Simulation summary

## gas-phase insertion NbH3Cp2 + SiCl2 → NbH2(SiHCl2)Cp2
ωB97X-D3(BJ) results
Nb···H separation in the product after cleavage of this bond: 3.43 Å
product Mayer bond order for the broken niobium–hydrogen bond: 0.00
new Nb–Si bond length in the product: 2.50 Å
Mayer bond order between the newly bonded Nb and Si atoms in the product: 0.91
new Si–H bond length in the product: 1.48 Å
Mayer bond order between the newly bonded Si and H atoms in the product: 0.94